DFT results

When GaRb6P2 in Ibam is calculated with r2SCAN meta-GGA, the bulk modulus is 6 GPa.